Simulation summary

crystal & symmetry & method & average volume per atom [Å^3/atom] \\
\hline
HgCu2 & P-3m1 & PET-OMAD-S (machine-learned potential) & 14.8 \\